| compound | space group | case | theory | remark | result |
|---|---|---|---|---|---|
| MgZn2-type Na2Ba | - | r2SCAN-relaxed structure | LAK + Boltzmann transport with a constant mean free path | the same calculation in r2SCAN missed its lab check; a lower, magnetic state may exist | ordinary Hall effect (OHE) coefficient in a weak a-axis magnetic field at 295 K (negative for electrons) -7.22 ×10⁻¹⁰ m³/C; 295 K low-field ordinary Hall coefficient (B along c, electrons negative, holes positive) -12.0 ×10⁻¹⁰ m³/C; direction-averaged ordinary low-field Hall coefficient RH at 295 K (negative for electrons) -8.83 ×10⁻¹⁰ m³/C |
| rhombohedral Ca2Pd3Ge | R-3m | r2SCAN-relaxed structure | r2SCAN + Boltzmann transport with a constant relaxation time | this method missed its lab check on Hall coefficients for a constant mean free path; a component's sign depends on the scattering that is assumed | ordinary Hall effect (OHE) coefficient in a weak a-axis magnetic field at 295 K (negative for electrons) -2.54 ×10⁻¹⁰ m³/C; 295 K low-field ordinary Hall coefficient (B along c, electrons negative, holes positive) -1.40 ×10⁻¹⁰ m³/C; direction-averaged ordinary low-field Hall coefficient RH at 295 K (negative for electrons) -2.16 ×10⁻¹⁰ m³/C |
| cubic Ag2ScAl | Fm-3m | r2SCAN-relaxed structure | LAK + Boltzmann transport with a constant mean free path | the same calculation in r2SCAN missed its lab check | initial slope dρ_H/dB of the ordinary Hall resistivity at 295 K (negative if electron-like) 2.68 ×10⁻¹⁰ m³/C |
| monoclinic tantalum triselenide | P2_1/m | r²SCAN geometry, b < a < c setting | r2SCAN + Boltzmann transport with a constant relaxation time | this method missed its lab check on Hall coefficients for a constant mean free path; without dispersion, so weakly bound layers or chains may lie too far apart; the mean Hall coefficient's sign depends on the scattering that is assumed; so anisotropic that a polycrystal's value can lie far from the mean | direction-averaged ordinary low-field Hall coefficient RH at 295 K (negative for electrons) -0.107 ×10⁻¹⁰ m³/C |
| tetragonal Y2Ni2In | P4/mbm | r2SCAN-relaxed structure | r2SCAN with spin–orbit coupling + Boltzmann transport with a constant relaxation time | the same calculation in r2SCAN missed its lab check on Hall coefficients for a constant mean free path; a component's sign depends on the scattering that is assumed | ordinary Hall effect (OHE) coefficient in a weak a-axis magnetic field at 295 K (negative for electrons) -0.767 ×10⁻¹⁰ m³/C; 295 K low-field ordinary Hall coefficient (B along c, electrons negative, holes positive) -2.06 ×10⁻¹⁰ m³/C; direction-averaged ordinary low-field Hall coefficient RH at 295 K (negative for electrons) -1.20 ×10⁻¹⁰ m³/C |
| Ti2AlC MAX phase | - | - | r2SCAN + Boltzmann transport with electron-phonon scattering | this method missed its lab check on Hall coefficients for a constant mean free path; so anisotropic that a polycrystal's value can lie far from the mean | ordinary Hall effect (OHE) coefficient in a weak a-axis magnetic field at 295 K (negative for electrons) -4.13 ×10⁻¹⁰ m³/C; 295 K low-field ordinary Hall coefficient (B along c, electrons negative, holes positive) 1.68 ×10⁻¹⁰ m³/C; direction-averaged ordinary low-field Hall coefficient RH at 295 K (negative for electrons) -2.20 ×10⁻¹⁰ m³/C; phonon-limited Hall mobility at 295 K from direction-averaged transport coefficients 20 cm²/Vs |
| ScCu4Sn | F-43m | r2SCAN structure | r2SCAN + Boltzmann transport with a constant relaxation time | this method missed its lab check on Hall coefficients for a constant mean free path; the lattice has imaginary phonons at 295 K in one or more functionals | initial slope dρ_H/dB of the ordinary Hall resistivity at 295 K (negative if electron-like) -3.53 ×10⁻¹⁰ m³/C |
| ZrRuAs | P-62m | r2SCAN structure | LAK + Boltzmann transport with a constant relaxation time | the same calculation in r2SCAN missed its lab check on Hall coefficients for a constant mean free path; so anisotropic that a polycrystal's value can lie far from the mean | ordinary Hall effect (OHE) coefficient in a weak a-axis magnetic field at 295 K (negative for electrons) -0.462 ×10⁻¹⁰ m³/C; 295 K low-field ordinary Hall coefficient (B along c, electrons negative, holes positive) 19.5 ×10⁻¹⁰ m³/C; direction-averaged ordinary low-field Hall coefficient RH at 295 K (negative for electrons) 6.21 ×10⁻¹⁰ m³/C |
| rock salt tin antimonide | Fm-3m | r2SCAN-relaxed structure | r2SCAN + Boltzmann transport with a constant mean free path | this method missed its lab check; without dispersion, so weakly bound layers or chains may lie too far apart | initial slope dρ_H/dB of the ordinary Hall resistivity at 295 K (negative if electron-like) -1.24 ×10⁻¹⁰ m³/C |
| Li2BaSi | Pmmn | r2SCAN structure, axes a < c < b | LAK + Boltzmann transport with a constant mean free path | the same calculation in r2SCAN missed its lab check; its Fermi surface is small, so slight doping could change this greatly; the mean Hall coefficient's sign depends on the scattering that is assumed; so anisotropic that a polycrystal's value can lie far from the mean | ordinary Hall effect (OHE) coefficient in a weak a-axis magnetic field at 295 K (negative for electrons) -263 ×10⁻¹⁰ m³/C; weak-field ordinary Hall coefficient at 295 K with the magnetic field along the b axis -499 ×10⁻¹⁰ m³/C; 295 K low-field ordinary Hall coefficient (B along c, electrons negative, holes positive) 981 ×10⁻¹⁰ m³/C; direction-averaged ordinary low-field Hall coefficient RH at 295 K (negative for electrons) 72.9 ×10⁻¹⁰ m³/C |
| hexagonal Y5Si3 | P6_3/mcm | r2SCAN-relaxed structure | PBEsol + Boltzmann transport with a constant relaxation time | the same calculation in r2SCAN missed its lab check on Hall coefficients for a constant mean free path | ordinary Hall effect (OHE) coefficient in a weak a-axis magnetic field at 295 K (negative for electrons) -22.9 ×10⁻¹⁰ m³/C; 295 K low-field ordinary Hall coefficient (B along c, electrons negative, holes positive) -35.9 ×10⁻¹⁰ m³/C; direction-averaged ordinary low-field Hall coefficient RH at 295 K (negative for electrons) -27.2 ×10⁻¹⁰ m³/C |
| orthorhombic ScNiP | Pnma | r²SCAN geometry, b < a < c setting | LAK + Boltzmann transport with a constant mean free path | the same calculation in r2SCAN missed its lab check; its Fermi surface is small, so slight doping could change this greatly; the mean Hall coefficient's sign depends on the scattering that is assumed; so anisotropic that a polycrystal's value can lie far from the mean | ordinary Hall effect (OHE) coefficient in a weak a-axis magnetic field at 295 K (negative for electrons) -443 ×10⁻¹⁰ m³/C; weak-field ordinary Hall coefficient at 295 K with the magnetic field along the b axis 44.3 ×10⁻¹⁰ m³/C; 295 K low-field ordinary Hall coefficient (B along c, electrons negative, holes positive) 255 ×10⁻¹⁰ m³/C; direction-averaged ordinary low-field Hall coefficient RH at 295 K (negative for electrons) -47.9 ×10⁻¹⁰ m³/C |
| cubic YRh3C | Pm-3m | r2SCAN-relaxed structure | r2SCAN + Boltzmann transport with a constant relaxation time | this method missed its lab check on Hall coefficients for a constant mean free path; the mean Hall coefficient's sign depends on the scattering that is assumed | initial slope dρ_H/dB of the ordinary Hall resistivity at 295 K (negative if electron-like) 39.9 ×10⁻¹⁰ m³/C |
| Sc3TlB | Pm-3m | r2SCAN structure | r2SCAN + Boltzmann transport with a constant mean free path | this method missed its lab check | initial slope dρ_H/dB of the ordinary Hall resistivity at 295 K (negative if electron-like) 5.79 ×10⁻¹⁰ m³/C |
| C15 LuRh2 | - | r2SCAN-relaxed structure | r2SCAN + Boltzmann transport with a constant mean free path | this method missed its lab check; the bands' parts of the mean Hall coefficient nearly cancel, so unequal scattering could change even its sign | initial slope dρ_H/dB of the ordinary Hall resistivity at 295 K (negative if electron-like) 1.68 ×10⁻¹⁰ m³/C |
| orthorhombic HfVP | Pnma | r²SCAN geometry, b < a < c setting | PBEsol + Boltzmann transport with a constant mean free path | the same calculation in r2SCAN missed its lab check; a component's sign depends on the scattering that is assumed | ordinary Hall effect (OHE) coefficient in a weak a-axis magnetic field at 295 K (negative for electrons) -0.416 ×10⁻¹⁰ m³/C; weak-field ordinary Hall coefficient at 295 K with the magnetic field along the b axis 1.65 ×10⁻¹⁰ m³/C; 295 K low-field ordinary Hall coefficient (B along c, electrons negative, holes positive) -4.51 ×10⁻¹⁰ m³/C; direction-averaged ordinary low-field Hall coefficient RH at 295 K (negative for electrons) -1.09 ×10⁻¹⁰ m³/C |
| YIrGe | Pnma | r2SCAN structure, axes b < a < c | r2SCAN with spin–orbit coupling + Boltzmann transport with a constant relaxation time | the same calculation in r2SCAN missed its lab check on Hall coefficients for a constant mean free path; the mean Hall coefficient's sign depends on the scattering that is assumed | ordinary Hall effect (OHE) coefficient in a weak a-axis magnetic field at 295 K (negative for electrons) 6.70 ×10⁻¹⁰ m³/C; weak-field ordinary Hall coefficient at 295 K with the magnetic field along the b axis 2.56 ×10⁻¹⁰ m³/C; 295 K low-field ordinary Hall coefficient (B along c, electrons negative, holes positive) -3.29 ×10⁻¹⁰ m³/C; direction-averaged ordinary low-field Hall coefficient RH at 295 K (negative for electrons) 1.99 ×10⁻¹⁰ m³/C |
| C54 titanium disilicide | - | r²SCAN geometry, a < b < c setting | HSE06 + Boltzmann transport with a constant mean free path | the same calculation in r2SCAN missed its lab check; the mean Hall coefficient's sign depends on the scattering that is assumed | ordinary Hall effect (OHE) coefficient in a weak a-axis magnetic field at 295 K (negative for electrons) 2.14 ×10⁻¹⁰ m³/C; weak-field ordinary Hall coefficient at 295 K with the magnetic field along the b axis 1.44 ×10⁻¹⁰ m³/C; 295 K low-field ordinary Hall coefficient (B along c, electrons negative, holes positive) 2.12 ×10⁻¹⁰ m³/C; direction-averaged ordinary low-field Hall coefficient RH at 295 K (negative for electrons) 1.90 ×10⁻¹⁰ m³/C |
| orthorhombic Ba2Pd | Pnma | r²SCAN geometry, b < a < c setting | LAK + Boltzmann transport with a constant relaxation time | the same calculation in r2SCAN missed its lab check on Hall coefficients for a constant mean free path; so anisotropic that a polycrystal's value can lie far from the mean | ordinary Hall effect (OHE) coefficient in a weak a-axis magnetic field at 295 K (negative for electrons) 25.2 ×10⁻¹⁰ m³/C; weak-field ordinary Hall coefficient at 295 K with the magnetic field along the b axis 8.56 ×10⁻¹⁰ m³/C; 295 K low-field ordinary Hall coefficient (B along c, electrons negative, holes positive) 5.80 ×10⁻¹⁰ m³/C; direction-averaged ordinary low-field Hall coefficient RH at 295 K (negative for electrons) 13.2 ×10⁻¹⁰ m³/C |
| trigonal NaCu4S4 | P-3m1 | r2SCAN-relaxed structure | r2SCAN + Boltzmann transport with a constant mean free path | this method missed its lab check; so anisotropic that a polycrystal's value can lie far from the mean; numerically unsure, as it hardly conducts in one direction | ordinary Hall effect (OHE) coefficient in a weak a-axis magnetic field at 295 K (negative for electrons) 6.63 ×10⁻¹⁰ m³/C; 295 K low-field ordinary Hall coefficient (B along c, electrons negative, holes positive) 10.2 ×10⁻¹⁰ m³/C; direction-averaged ordinary low-field Hall coefficient RH at 295 K (negative for electrons) 7.81 ×10⁻¹⁰ m³/C |
| monoclinic Pd7Se2 | P2_1/c | r²SCAN geometry, b < a < c setting | HSE06 + Boltzmann transport with a constant mean free path | the same calculation in r2SCAN missed its lab check; the mean Hall coefficient's sign depends on the scattering that is assumed | direction-averaged ordinary low-field Hall coefficient RH at 295 K (negative for electrons) -0.267 ×10⁻¹⁰ m³/C |
| tetragonal zirconium silicon telluride | P4/nmm | r2SCAN-relaxed structure | PBEsol + Boltzmann transport with a constant relaxation time | the same calculation in r2SCAN missed its lab check on Hall coefficients for a constant mean free path; without dispersion, so weakly bound layers or chains may lie too far apart; so anisotropic that a polycrystal's value can lie far from the mean | ordinary Hall effect (OHE) coefficient in a weak a-axis magnetic field at 295 K (negative for electrons) -7.54 ×10⁻¹⁰ m³/C; 295 K low-field ordinary Hall coefficient (B along c, electrons negative, holes positive) 1.87 ×10⁻¹⁰ m³/C; direction-averaged ordinary low-field Hall coefficient RH at 295 K (negative for electrons) -4.40 ×10⁻¹⁰ m³/C |
| hexagonal Ti2InC | P6_3/mmc | r2SCAN-relaxed structure | PBEsol + Boltzmann transport with a constant relaxation time | the same calculation in r2SCAN missed its lab check on Hall coefficients for a constant mean free path; the mean Hall coefficient's sign depends on the scattering that is assumed; so anisotropic that a polycrystal's value can lie far from the mean | ordinary Hall effect (OHE) coefficient in a weak a-axis magnetic field at 295 K (negative for electrons) -5.71 ×10⁻¹⁰ m³/C; 295 K low-field ordinary Hall coefficient (B along c, electrons negative, holes positive) 1.47 ×10⁻¹⁰ m³/C; direction-averaged ordinary low-field Hall coefficient RH at 295 K (negative for electrons) -3.32 ×10⁻¹⁰ m³/C |
| SrAu3In3 | Pmmn | r2SCAN structure, axes a < b < c | HSE06 + Boltzmann transport with a constant mean free path | the same calculation in r2SCAN missed its lab check; a component's sign depends on the scattering that is assumed | ordinary Hall effect (OHE) coefficient in a weak a-axis magnetic field at 295 K (negative for electrons) 0.753 ×10⁻¹⁰ m³/C; weak-field ordinary Hall coefficient at 295 K with the magnetic field along the b axis 2.48 ×10⁻¹⁰ m³/C; 295 K low-field ordinary Hall coefficient (B along c, electrons negative, holes positive) 1.80 ×10⁻¹⁰ m³/C; direction-averaged ordinary low-field Hall coefficient RH at 295 K (negative for electrons) 1.68 ×10⁻¹⁰ m³/C |